First-principles data

Crystal & Space group & Theory & Magnetic moment per atom [μB/atom] \\
\hline
RhTeCl & P3m1 & r²SCAN+rVV10 & 0.0 \\
Al7Se10 & R32 & HSEsol & 0.0 \\
NiLaSi & P4/nmm & r²SCAN+rVV10 & 0.0 \\
germanium ditelluride & Pc & r²SCAN+D4 & 0.0 \\
CuRh5Sc2B2 & P4/mbm & r²SCAN & 0.0 \\
NiCNCl & Immm & r²SCAN & 0.0 \\
barium tetrafluoroborate & C2/m & HSE06 & 0.0 \\
Nb2CS2 & R-3m & r²SCAN+rVV10 & 0.0 \\